First-principles data

Q: What does r²SCAN+SOC give for ordered Pd₄Te₀.₅S₀.₅ in P4̄, tetragonal?
A: The formation energy from the elements is -0.21 eV/atom.

Q: What does hybrid DFT (HSE06) give for LaLuScCd3 in I4/mmm (on the lattice of LaLuScAg3)?
A: The DOS within ~0.4 eV of EF is 0.693 states/eV per atom.

Task: estimate the optPBE-vdW result for the magnesium palladium oxide MgPd₂O₃ in Immm, orthorhombic.
Answer: DOS within ~0.4 eV of EF 0.479 states/eV per atom

Q: What does DFT (r2SCAN) give for Ba4PCl5 in Immm?
A: The total (electronic + ionic) dielectric constant is 9.4.